First-principles data

MACE-MPA-0 (machine-learned potential) run on Ga4NAsSb2 [R3m] finished: elastic modulus C11 = 54.07 GPa, elastic modulus C12 = 52.31 GPa, elastic modulus C13 = 29.88 GPa, elastic modulus C33 = 102.1 GPa, elastic modulus C44 = 20.72 GPa
DFT-LDA run on titanium disilicide (TiSi2) [Fm-3m] (remark: doubtful: the cell is unstable against strain in DFT) finished: elastic modulus C11 = 8.72 GPa, elastic modulus C12 = 148.6 GPa, elastic modulus C44 = -55.88 GPa
MACE-MPA-0 (machine-learned potential) run on SnZn4O5 [R3m] finished: elastic modulus C11 = 128.0 GPa, elastic modulus C12 = 109.0 GPa, elastic modulus C13 = 56.65 GPa, elastic modulus C33 = 180.4 GPa, elastic modulus C44 = -39.00 GPa
SevenNet-0 (machine-learned potential) run on CuNbWO6 [R3] finished: elastic modulus C11 = 137.3 GPa, elastic modulus C12 = 117.5 GPa, elastic modulus C13 = 76.20 GPa, elastic modulus C33 = 173.8 GPa, elastic modulus C44 = -5.74 GPa
GGA-PBEsol run on K2AgGaF6 [Fm-3m], on the lattice of K2AgInF6 finished: elastic modulus C11 = 33.45 GPa, elastic modulus C12 = 22.46 GPa, elastic modulus C44 = -7.35 GPa
GGA-PBE run on Sn2N2S [P6_3/mmc] (remark: doubtful: the cell is unstable against strain in DFT) finished: elastic modulus C11 = 130.8 GPa, elastic modulus C12 = 162.6 GPa, elastic modulus C13 = 82.91 GPa, elastic modulus C33 = 186.3 GPa, elastic modulus C44 = -40.17 GPa
MACE-MPA-0 (machine-learned potential) run on Ta4AsBr [P4mm] finished: elastic modulus C11 = 142.7 GPa, elastic modulus C12 = 33.63 GPa, elastic modulus C13 = 6.78 GPa, elastic modulus C33 = 12.48 GPa, elastic modulus C44 = -0.84 GPa
SevenNet-0 (machine-learned potential) run on SnZn3O4 [P3m1] finished: elastic modulus C11 = 128.2 GPa, elastic modulus C12 = 72.23 GPa, elastic modulus C13 = 58.23 GPa, elastic modulus C33 = 156.3 GPa, elastic modulus C44 = -27.25 GPa
PET-OMat-S (machine-learned potential) run on Cd2SbCl [P3m1] finished: elastic modulus C11 = 19.33 GPa, elastic modulus C12 = 43.05 GPa, elastic modulus C13 = 22.86 GPa, elastic modulus C33 = 54.11 GPa, elastic modulus C44 = -3.22 GPa
MACE-MPA-0 (machine-learned potential) run on EuZnSe2 [R-3m] finished: elastic modulus C11 = 67.33 GPa, elastic modulus C12 = 52.21 GPa, elastic modulus C13 = 39.44 GPa, elastic modulus C33 = 94.00 GPa, elastic modulus C44 = 15.76 GPa
MACE-MPA-0 (machine-learned potential) run on Sr2PNbTe6 [P-3m1] finished: elastic modulus C11 = 59.90 GPa, elastic modulus C12 = 36.69 GPa, elastic modulus C13 = 27.02 GPa, elastic modulus C33 = 44.97 GPa, elastic modulus C44 = -5.54 GPa
PET-OMat-S (machine-learned potential) run on Cs2SnCdI6 [P4/m] finished: elastic modulus C11 = 15.98 GPa, elastic modulus C12 = 5.65 GPa, elastic modulus C13 = 17.60 GPa, elastic modulus C33 = 24.88 GPa, elastic modulus C44 = 5.59 GPa
SevenNet-0 (machine-learned potential) run on cuprite (cuprous oxide) finished: elastic modulus C11 = 107.9 GPa, elastic modulus C12 = 105.8 GPa, elastic modulus C44 = -8.14 GPa [lab value: C11 = 116.5 GPa (pulse-echo), C12 = 100.3 GPa (pulse-echo), C44 = 10.9 GPa (cubic)]
PET-OMat-S (machine-learned potential) run on body-centered cubic cobalt (remark: doubtful: the cell is unstable against strain in DFT) finished: elastic modulus C11 = 130.4 GPa, elastic modulus C12 = 192.3 GPa, elastic modulus C44 = 138.1 GPa
PET-OMat-S (machine-learned potential) run on MnPtAlSn [F-43m] finished: elastic modulus C11 = 61.45 GPa, elastic modulus C12 = 108.1 GPa, elastic modulus C44 = 25.29 GPa
PET-MAD-S 1.6 (machine-learned potential) run on Au4PF [P-43m] (remark: doubtful: the cell is unstable against strain in DFT) finished: elastic modulus C11 = 61.62 GPa, elastic modulus C12 = 66.77 GPa, elastic modulus C44 = -10.44 GPa
GFN1-xTB (tight binding) run on face-centered cubic platinum finished: elastic modulus C11 = 196.6 GPa, elastic modulus C12 = 193.0 GPa, elastic modulus C44 = -29.87 GPa [lab value: C11 = 346.7 GPa (fcc, 298 K), C12 = 250.7 GPa (cubic, single crystal), C44 = 76.5 GPa (fcc)]
r²SCAN run on iridium monosilicide (IrSi) [Pm-3m] (remark: doubtful: the cell is unstable against strain in DFT) finished: elastic modulus C11 = 73.46 GPa, elastic modulus C12 = 371.2 GPa, elastic modulus C44 = 91.80 GPa
PET-OMat-S (machine-learned potential) run on SbBP2 [R3m] finished: elastic modulus C11 = 148.1 GPa, elastic modulus C12 = 23.64 GPa, elastic modulus C13 = -5.19 GPa, elastic modulus C33 = 37.22 GPa, elastic modulus C44 = -6.62 GPa
DFT-LDA run on cuprite-structure silver oxide finished: elastic modulus C11 = 104.6 GPa, elastic modulus C12 = 103.4 GPa, elastic modulus C44 = -4.15 GPa
PET-OMAD-S (machine-learned potential) run on lead titanate (PbTiO3) [R3m] (remark: doubtful: the cell is unstable against strain in DFT) finished: elastic modulus C11 = 238.9 GPa, elastic modulus C12 = 90.65 GPa, elastic modulus C13 = 55.16 GPa, elastic modulus C33 = 190.4 GPa, elastic modulus C44 = -35.59 GPa
GGA-PBE run on W [Fm-3m] (remark: doubtful: the cell is unstable against strain in DFT) finished: elastic modulus C11 = 71.63 GPa, elastic modulus C12 = 388.7 GPa, elastic modulus C44 = -136.8 GPa
EAM (force field) run on AlCu [Pm-3m] (remark: doubtful: the cell is unstable against strain in DFT) finished: elastic modulus C11 = 53.44 GPa, elastic modulus C12 = 78.81 GPa, elastic modulus C44 = 46.54 GPa
EAM (force field) run on CoPt3Al6 [P3m1] finished: elastic modulus C11 = 114.7 GPa, elastic modulus C12 = 120.0 GPa, elastic modulus C13 = 87.69 GPa, elastic modulus C33 = 164.5 GPa, elastic modulus C44 = 21.21 GPa
MACE-MPA-0+D3(BJ) (machine-learned potential) run on magnesium hafnate (MgHfO3) [P4mm] (remark: doubtful: the cell is unstable against strain in DFT) finished: elastic modulus C11 = 222.1 GPa, elastic modulus C12 = 39.64 GPa, elastic modulus C13 = 83.79 GPa, elastic modulus C33 = 77.89 GPa, elastic modulus C44 = -14.76 GPa
GGA-PBE run on YAlP2 [P3m1], on the lattice of InAlP2 finished: elastic modulus C11 = 97.63 GPa, elastic modulus C12 = 75.95 GPa, elastic modulus C13 = 78.27 GPa, elastic modulus C33 = 109.2 GPa, elastic modulus C44 = -36.70 GPa
DFT-LDA run on body-centered cubic nickel (remark: doubtful: the cell is unstable against strain in DFT) finished: elastic modulus C11 = 196.7 GPa, elastic modulus C12 = 254.2 GPa, elastic modulus C44 = 174.2 GPa
GGA-PBE run on body-centered cubic aluminum (remark: doubtful: the cell is unstable against strain in DFT) finished: elastic modulus C11 = 42.36 GPa, elastic modulus C12 = 82.18 GPa, elastic modulus C44 = 44.44 GPa
PBE+D3(BJ) run on Cd2AsBr [R3m] (remark: doubtful: the cell is unstable against strain in DFT) finished: elastic modulus C11 = 47.52 GPa, elastic modulus C12 = 53.02 GPa, elastic modulus C13 = 12.44 GPa, elastic modulus C33 = 33.45 GPa, elastic modulus C44 = 3.89 GPa
PET-MAD-S 1.6 (machine-learned potential) run on Li2BC2 [I4/mmm] (remark: doubtful: the cell is unstable against strain in DFT) finished: elastic modulus C11 = 23.39 GPa, elastic modulus C12 = 77.32 GPa, elastic modulus C13 = 40.34 GPa, elastic modulus C33 = 227.4 GPa, elastic modulus C44 = 2.06 GPa
r²SCAN run on LaAuO2 [R-3m], at 10 GPa finished: elastic modulus C11 = 193.7 GPa, elastic modulus C12 = 107.3 GPa, elastic modulus C13 = 122.9 GPa, elastic modulus C33 = 254.1 GPa, elastic modulus C44 = -8.12 GPa
PET-OMat-S (machine-learned potential) run on HfSiCSn [P3m1] finished: elastic modulus C11 = 144.3 GPa, elastic modulus C12 = 62.99 GPa, elastic modulus C13 = 50.11 GPa, elastic modulus C33 = 270.2 GPa, elastic modulus C44 = -35.10 GPa